When a defect pair of a Li interstitial defect and substitutional Pt (Li(i)–Pt(Si)) in diamond cubic Si (charge -1, spin 1, about Cs symmetry, nucleus: Si with 4 Si at 2.35 to 2.37 Å, 3.72 Å from the atom with the most spin, mean of 2 alike) is calculated with HSE06 hybrid DFT (remark: the ground state is unsure; sensitive to the k-mesh), the N↑ − N↓ in the atom's Voronoi cell is 0.041 electrons, the atomic s spin population ρs (PAW sphere) is 0.004 electrons, the site-projected net spin of p character (PAW sphere) is 0.008 electrons and the d-projected spin magnetization within the atom's PAW sphere is 0.004 electrons.
We ran HSE06 on r2SCAN geometries on a Zn atom (bonded to 4 O at 1.87 to 2.15 Å) in a-InGaZnO (In:Ga:Zn = 2:3:1) (defect-free, melt-quenched sample 8) (remark: such values missed their lab check; a learned potential made the glass) and found that its ⁶⁷Zn quadrupolar coupling constant C_Q is 34.9 MHz.
We ran DFT-LDA on ZrO2:N,Cl in the polar Pca21 orthorhombic phase, 1.56% N and 1.56% Cl anion-site substitution (unclamped Zr32O62NCl supercell, homogeneous polarization inversion that interconverts the polar and nonpolar layers) (remark: not checked against measurements) and found that its ΔE(reversed − initial), same dopant site occupancy is 40.2 meV per formula unit and its spontaneous polarization Ps (half the switched charge along c) is 52.0 μC cm⁻².
When SiH(NMe2)3 adsorbed on bare wurtzite ZnO(10-10) (coverage 0.75 per nm², reacted: split into SiC6H18N3 (on O and Zn) and H (on Zn), 1 Si-H bond opened) is calculated with r2SCAN+rVV10 (remark: not checked against measurements; other products may be lower), the reactive adsorption energy relative to the gas-phase molecule (negative = exothermic) is -2.87 eV.